Simulation summary

Q: What does r2SCAN+rVV10 give for Ca3Sn2As2Se2 (P-3m1)?
A: The surface energy weighted by Wulff facet area fractions is 0.47 J/m2, the surface area fraction of the dominant form on the equilibrium crystal shape is 51 %, the flatness of the crystal's equilibrium form is 1.71, the crystal elongation from the Wulff construction is 1, the degree of sphericity of the equilibrium crystal habit is 0.81 and the formation energy of a 5 nm nanoparticle is -1.277 eV atom⁻¹.

Task: estimate the r2SCAN+rVV10 result for marcasite LiO2.
Answer: shear elastic modulus 41 GPa and elastic modulus 100 GPa